First-principles data

Formula	Case	Theory	Remark	Binding energy (positive if bound) relative to 2 separate atoms of interstitial F 1.8 Å into the amorphous Al2O3 (Fermi level at the VBM of monolayer MoS2) [eV]	Binding energy (positive if bound) relative to 2 separate atoms of interstitial F 1.8 Å into the amorphous Al2O3 (Fermi level at mid-gap of monolayer MoS2) [eV]
an S vacancy with added 2 F near the interface of amorphous Al2O3 on monolayer MoS2	1.5 Å into the monolayer MoS2 from interface 1	r2SCAN+rVV10	one site in one model; includes a wider rearrangement of the stack; its depth differs with its charge; not checked against measurements	2.62	1.25